Calculated properties

compound & symmetry & system & theory & remark & result & experiment \\
\hline
Ag$_2$Al & No. 129 & - & DFT (r2SCAN) & - & lattice constant a 2.857 Å; cell length c 12.33 Å; density 8.005 g/cm3; average nearest-neighbour interatomic distance 2.831 Å; closest atom–atom distance 2.818 Å & Ag2Al (Mg type (hP2), P63/mmc): density = 8.12 g/cm³ \\
Sn$_7$GeSi$_6$ & No. 160 & - & DFT (PBEsol) & doubtful: it relaxed to a cell whose proportions differ from the given one's by over 8% & average DOS within approximately ±0.4 eV of the Fermi level 0.183 states/eV per atom & - \\
Mg$_4$NiCu$_2$ & No. 166 & - & HISS & - & average DOS within approximately ±0.2 eV of the Fermi level 0.337 states/eV per atom & - \\
Au2Cu3InSn6 & P-3m1 & (10-10) surface, 11.2 Å film & r²SCAN+SOC & - & electron work function 4.34 eV & - \\
C14 Mg$_2$Lu(10-10) & - & 10.2 Å thick film & DFT (PBEsol) & - & average DOS within approximately ±0.2 eV of the Fermi level 0.975 states/eV per atom & - \\
IrCoAl$_2$(110) & No. 123 & 6.2 Å thick film & DFT (r2SCAN) & - & magnetic moment per atom 0.21 μB/atom & - \\
Sr$_4$CaO$_5$ & No. 87 & - & vdW-DF & doubtful & effective mass of electrons 0.53 m₀ & - \\
LaAlSiO$_5$ & No. 15 & - & hybrid DFT (HSE06) & - & theoretical band gap 6.87 eV & - \\
HfP$_2$O$_6$F$_2$ & No. 164 & sheet, 2-layer-thick film & r²SCAN+D3(BJ)-ATM & - & electron affinity χ 2.78 eV & - \\
Ta$_3$WMo$_8$ & No. 1 & Ti at the Mo position (site 1 of 8), sublattice concentration 1/16 & DFT (PBEsol) & - & average DOS within approximately ±0.4 eV of the Fermi level 0.523 states/eV per atom & - \\
Ti$_2$CoCu & No. 225 & - & hybrid DFT (HSE06) & - & average DOS within approximately ±0.4 eV of the Fermi level 0.639 states/eV per atom & - \\
HgGeF$_6$ & No. 148 & - & HISS & - & theoretical largest E$_g$ near the Fermi energy 5.957 eV; theoretical HOMO-LUMO gap 5.957 eV & - \\
HfVCo$_4$ & No. 216 & Zr at the Hf position, sublattice concentration 1/4 & DFT (LDA) & doubtful: it includes the strain energy of another functional's geometry & substitution energy E$_{sub}$ 0.22 eV & - \\
La$_7$Pt$_2$Te$_2$ & No. 44 & Sr at the La position (3-fold site), sublattice concentration 1/21 & DFT (PBEsol) & - & substitution energy E$_{sub}$ 0.18 eV & - \\
Sc$_2$TiB$_6$(10-10) & No. 191 & 4.6 Å thick film & DFT (PBEsol) & - & E$_{surf}$ 3.23 J/m² & - \\
Ca$_4$Sb$_2$S & No. 122 & neutral interstitial Ca, periodic cell with 28 atoms & AM05 & doubtful & net magnetic moment of the simulation cell (spin only) 0.006 Bohr magnetons & - \\
Sr$_5$Ge$_3$ & No. 140 & In at the Ge position (8-fold site), sublattice concentration 1/12 & DFT (PBEsol) & doubtful: it relaxed to a cell whose proportions differ from the given one's by over 8% & substitution energy E$_{sub}$ 0.56 eV & - \\
LaCu$_2$P$_2$(100) & No. 139 & 7.7 Å thick film & hybrid DFT (HSE06) & doubtful: it includes the strain energy of another functional's geometry & E$_{surf}$ 1.10 J/m² & - \\
Y2Ni2Ga & Immm & (010) surface, 7.9 Å film & hybrid DFT (HSE06) & - & average DOS within approximately ±0.2 eV of the Fermi level 0.628 states/eV per atom & - \\
Ba2InO3F & P4/nmm & (100) surface, 10.4 Å film & optPBE-vdW & - & electron affinity χ 2.78 eV & - \\
Cu2P & Fm-3m & - & DFT (r2SCAN) & - & formation enthalpy -0.12 eV per atom & - \\
Ti$_3$Mo$_2$Co & No. 123 & - & DFT (PBEsol) & without LO-TO splitting & highest phonon wavenumber at q = 0 (without LO–TO splitting) 296 1/cm & - \\
NiCu$_2$Zn$_3$ & No. 123 & - & DFT (r2SCAN) & - & average DOS within approximately ±0.4 eV of the Fermi level 0.327 states/eV per atom & - \\
TaCo$_3$(100) & No. 139 & 7.2 Å thick film & hybrid DFT (HSE06) & - & magnetic moment per atom 1.15 μB/atom & - \\
RbNaSe & No. 129 & - & M05-2X & - & theoretical largest E$_g$ near the Fermi energy 5.078 eV; theoretical HOMO-LUMO gap 5.078 eV & - \\
SrCa$_3$Zr$_4$O$_{12}$ & No. 111 & - & MACE-MPA-0+D3(BJ) (machine-learned potential) & - & mean atomic volume 13.6 Å³/atom & - \\
Ti$_3$Rh$_2$Pd(110) & No. 123 & 8.2 Å thick film & MS1 & doubtful: it includes the strain energy of another functional's geometry & E$_{surf}$ 1.96 J/m² & - \\
SrAu$_2$SiSe$_4$(010) & No. 23 & 19.3 Å thick film & PET-OMat-S (machine-learned potential) & - & E$_{surf}$ 0.28 J/m² & - \\
gallium orthotantalate(010) & No. 30 & 11.6 Å thick film & DFT (PBEsol) & - & E$_{surf}$ 1.89 J/m² & - \\
Y3Al2 & P4/mbm & neutral H interstitial, 30-atom cell & DFT (r2SCAN) & - & average DOS within approximately ±0.4 eV of the Fermi level 0.986 states/eV per atom & - \\
LiBiF4 & I41/a & (001) surface, 5.6 Å film & DFT (LDA) & - & E$_{vac}$ − E$_{VBM}$ 7.60 eV & - \\
Sn3Te & P4/mmm & Pb substituting for Sn (next to 4 Sn and 2 Te), 1 in 24 & optPBE-vdW & - & average DOS within approximately ±0.4 eV of the Fermi level 0.451 states/eV per atom & - \\